Calculations on a H interstitial complexed with a Nb-for-Hf substitution (Hᵢ–Nb_Hf) in m-HfO₂ (net spin 1 μB at charge +1 and 0 μB at charge 0, in a metastable form at charge +1) with DD-r2SCAN (remark: a lower electronic state was found; such values missed their lab check) yield a vertical photoionisation energy for electron release from charge state 0 of 5.52 eV.
With DD-r2SCAN, we obtain for interstitial Ta in wurtzite GaN (P63mc) (net spin 1 μB at charge +2 and 0 μB at charge +1, in a metastable form at charge +1) (remark: the same atoms are lower as another defect; a lower electronic state was found; such values missed their lab check) a vertical photoionisation energy for electron release from charge state +1 of 0.88 eV and a vertical optical emission energy, defect to valence band, charge +1 before capture of 2.82 eV.
Calculations on a Li interstitial complexed with a C-for-O substitution (Liᵢ–C_O) in alpha-quartz SiO₂ (net spin 1 μB at charge +2 and 2 μB at charge +1, in a metastable form at charge +1) with r2SCAN (remark: one charge is never the lowest (negative U); the pair isn't bound at some charges; such energies were too low in their lab check) yield a vertical photoionisation energy for electron release from charge state +1 of 5.59 eV and a vertical optical emission energy, defect to valence band, charge +1 before capture of 1.02 eV.
With HSE06, we obtain for a Ga-site vacancy complexed with a Zn-for-Ga substitution (VGa–ZnGa) in GaAs (net spin 0 μB at charge -2 and 1 μB at charge -3) (remark: the same atoms are lower as another defect; the spin is unsure; a lower electronic state was found; the pair isn't bound at some charges; such energies were too low in their lab check) a vertical photoionisation energy for electron release from charge state -3 of 0.87 eV and a vertical optical emission energy, defect to valence band, charge -3 before capture of 0.48 eV.
With DD-r2SCAN, we obtain for Ti on Hf's site in HfZrO4 (Pc) (net spin 1 μB at charge +1 and 0 μB at charge 0) (remark: the same atoms are lower as another defect; the host also self-traps holes; such values missed their lab check) an E_opt (vertical), hole photoionization to the valence band from charge +1 of 2.33 eV.
With HSE06, we obtain for a Ti-for-Zr substitution (TiZr) in monoclinic ZrO₂ (net spin 2 μB at charge +2 and 1 μB at charge +1) (remark: the same atoms are lower as another defect; the host also self-traps holes; such energies were too low in their lab check) an E_opt (vertical), hole photoionization to the valence band from charge +2 of 1.76 eV.
Calculations on a Ga-site vacancy complexed with a Ca-for-Ga substitution (VGa–CaGa) in beta-Ga₂O₃ (#12) (on the Ga site with 4 O neighbours at a mean 1.84 Å and the Ga site with 6 O neighbours at a mean 2.00 Å, net spin 0 μB at charge -2 and 1 μB at charge -3, in a metastable form at charge -2) with r2SCAN (remark: one charge is never the lowest (negative U); may be a broken-symmetry spin state; the pair isn't bound at some charges; an unsure charge correction; the host also self-traps holes; such energies were too low in their lab check) yield an E_opt (vertical), hole photoionization to the valence band from charge -2 of 1.82 eV.
Calculations on an Al-for-Ti substitution (AlTi) in anatase (TiO₂) (net spin 2 μB at charge +1 and 1 μB at charge 0) with HSE06 (remark: the same atoms are lower as another defect; the host also self-traps holes; such energies were too low in their lab check) yield an E_opt (vertical), hole photoionization to the valence band from charge +1 of 2.02 eV.
Calculations on Zn on Al's site next to a vacancy of N in wurtzite AlN (P63mc) (net spin 1 μB at charge -1 and 0 μB at charge -2) with DD-r2SCAN (remark: a lower electronic state was found; such values missed their lab check) yield a vertical photoionisation energy for electron release from charge state -2 of 1.39 eV and a vertical optical emission energy, defect to valence band, charge -2 before capture of 5.26 eV.
Calculations on Sb on Si's site next to a vacancy of Si in zinc-blende SiGe (F-43m) (an ordered alloy, net spin 2 μB at charge -1 and 1 μB at charge -2) with HISS (remark: the same atoms are lower as another defect; the spin is unsure; it has rearranged away from the named sites; such values missed their lab check) yield an E_opt (vertical), hole photoionization to the valence band from charge -1 of 1.30 eV.
With r2SCAN, we obtain for a substitutional Mg impurity complexed with a substitutional Ge impurity (MgC–GeC) in C (#227) (net spin 0 μB at charge 0 and 1 μB at charge -1) (remark: it has rearranged away from the named sites; such energies were too low in their lab check) a vertical photoionisation energy for electron release from charge state -1 of 1.83 eV and a vertical optical emission energy, defect to valence band, charge -1 before capture of 2.53 eV.
Calculations on a C-for-La substitution (CLa) in hexagonal La₂O₃ (net spin 3 μB at charge +4 and 2 μB at charge +3, in a metastable form at charge +3) with HSE06 (remark: it has rearranged away from the named sites; the same atoms are lower as another defect; the spin is unsure; the host also self-traps holes; such energies were too low in their lab check) yield an E_opt (vertical), hole photoionization to the valence band from charge +4 of 1.52 eV.